DFT results

Cd3 Mg1 Se4 (C2/m)
functional: GGA-PBEsol
N(E) within ~0.2 eV of EF: 0.147 states/eV per atom

alpha-germanium telluride (R3m), (101̄0)-plane biaxial strain: -1.6%
functional: PET-OMAD-S (machine-learned potential)
average lattice thermal conductivity at 300 K: 5.743 W m⁻¹ K⁻¹
lattice thermal conductivity κ⊥ (normal to c) at 300 K: 5.804 W m⁻¹ K⁻¹
c-axis phonon thermal conductivity κph at T = 300 K: 5.620 W m⁻¹ K⁻¹
average lattice thermal conductivity of the isotopically pure crystal at 300 K: 5.871 W m⁻¹ K⁻¹
experiment: GeTe (R3m): thermal conductivity 3 W/(m K) (1e+21 carriers per cm³, 300 K, lattice part, pristine, p-type); unstrained GeTe (R3m): thermal conductivity 4.4 W/(m K), thermal conductivity 2.04 W/(m K) (lattice part)

Se1 Sr3 Te2 (Immm)
functional: BLYP
hole effective mass (harmonic mean over directions): 0.402 mₑ

Ba1 In1 Pt1 Zn1 (Cm)
functional: r²SCAN+SOC
calculated band-gap energy: 0.00 eV